First-principles data

Compound & Symmetry & Functional & Volume [Å³ per atom] \\
\hline
Zn4SSe3 & Cm & PBEsol & 21.6 \\